Computed values

1. Nd₄MnOSe₆ (space group P6₃mc): r2SCAN and PBEsol+U (remark: signs depend on the cell's orientation) e15 coefficient -0.49 C/m², e31 coefficient -0.13 C/m², e33 coefficient -0.30 C/m²
2. NiIrSbO₆ (space group P4₂nm): r2SCAN+U and HSE06 (remark: signs depend on the cell's orientation) e15 coefficient -0.16 C/m², e31 coefficient -0.04 C/m², e33 coefficient 0.14 C/m²